Simulation summary

CdZn7Se8 [F-43m], valence-band holes
functional: PBEsol on HSE06 bands + spin-orbit coupling
maximum phonon energy: 30 meV